crystal, case, theory, remark, molecular dipole moment [D]
gaseous Mo(NH2NH)(OH)F4, -, ωB97X-D3(BJ), -, 4.37
gaseous MoO(NH2NH)(acac)2(OH), acac: acetylacetonate, ωB97X-D3(BJ), -, 4.89
gaseous Mo(cyclo[NSiH2NHSiH2])(N(CH3)2)3, -, ωB97X-D3(BJ), -, 0.86
gaseous RuH(Me-amd)2(CH3)(CO), "Me-amd: N,N'-dimethylacetamidinate", ωB97X-D3(BJ), "a species has a lower, rearranged form", 3.77
gaseous Cu(acac)(OOH), acac: acetylacetonate, ωB97X-D3(BJ), -, 4.04
gaseous Ru(OH)3Cl, -, ωB97X-D3(BJ), -, 0.28
gaseous YCp2Br, name: bromobis(cyclopentadienyl)yttrium, ωB97M-V without VV10//ωB97X-D3(BJ), -, 3.81
gaseous Zr(CH3CH2O)Cl3, -, ωB97X-D3(BJ), -, 3.86
gaseous TaH3(SiH3)Cp, -, ωB97X-D3(BJ), -, 4.59
gaseous TaH3(CH3CH2O)Cp, -, ωB97X-D3(BJ), -, 3.10
gaseous Ir(SiH3)2Cl3, -, ωB97X-D3(BJ), "a species has a lower, rearranged form", 1.92
gaseous NbCl(CO)4, -, ωB97X-D3(BJ), -, 0.73